Computed values

With HSE06, we obtain for Ag2CuS2 (space group P21/c, #14) a theoretical band gap of 0.0 eV.
Calculations on AuIn3P2Te2 (space group P-4m2, #115) with CAM-B3LYP yield a theoretical band gap of 2.7 eV.
Calculations on SnS (stannous sulfide) (space group P4/nmm, #129) (relaxed from Cmce) with HSE06@PBE (remark: doubtful: differences from other cells or methods may come from unequal k-meshes, smearings or other settings) yield a theoretical band gap of 0.6 eV. In experiments on SnS (α, herzenbergite), the band gap is 1.1 eV (bulk).
Calculations on PbAl2ZrO6 (space group R32) with r2SCAN+rVV10 yield a theoretical band gap of 2.4 eV.